At the r2SCAN+rVV10 level, SrScBi (I4/mmm) shows a Sr-4d N(EF) per eV per Sr atom of 0.54, a Sc-3d N(EF) per eV per Sc atom of 1.20, a Bi-6s N(EF) per eV per Bi atom of 0.008 and a Bi-6p N(EF) per eV per Bi atom of 0.061.
At the r2SCAN+rVV10 level, Tb5CoSb2 (Pnma) shows a Tb-5d N(EF) per eV per Tb atom of 0.47, a Co-3d N(EF) per eV per Co atom of 0.23, a Sb-5s N(EF) per eV per Sb atom of 0.004 and a Sb-5p N(EF) per eV per Sb atom of 0.056.
According to r2SCAN, Ca3In2 (P42/mnm) has a Ca-3d N(EF) per eV per Ca atom of 0.46, an In-5s N(EF) per eV per In atom of 0.028 and an In-5p N(EF) per eV per In atom of 0.55.
At the r2SCAN+rVV10 level, Tl2SbSe3 (C2/m) shows a Tl-6s N(EF) per eV per Tl atom of 0.016, a Tl-6p N(EF) per eV per Tl atom of 0.007, a Sb-5s N(EF) per eV per Sb atom of 0.015, a Sb-5p N(EF) per eV per Sb atom of 0.004 and a Se-4p N(EF) per eV per Se atom of 0.035.
According to r2SCAN, Sc6RuGe2 (P-62m) has a Sc-3d N(EF) per eV per Sc atom of 0.65, a Ru-4d N(EF) per eV per Ru atom of 0.15, a Ge-4s N(EF) per eV per Ge atom of 0.008 and a Ge-4p N(EF) per eV per Ge atom of 0.087.
According to r2SCAN, Zr2Ti (Pnma) has a Zr-4d N(EF) per eV per Zr atom of 0.84 and a Ti-3d N(EF) per eV per Ti atom of 0.87.
At the r2SCAN level, NbCuZnAl (Pmmm) shows a Nb-4d N(EF) per eV per Nb atom of 1.14, a Cu-3d N(EF) per eV per Cu atom of 0.15, a Zn-3d N(EF) per eV per Zn atom of 0.017 and an Al-3p N(EF) per eV per Al atom of 0.12.
According to r2SCAN, Y2Pd2Pb (P4/mbm) has an Y-4d N(EF) per eV per Y atom of 0.70, a Pd-4d N(EF) per eV per Pd atom of 0.12, a Pb-6s N(EF) per eV per Pb atom of 0.028 and a Pb-6p N(EF) per eV per Pb atom of 0.39.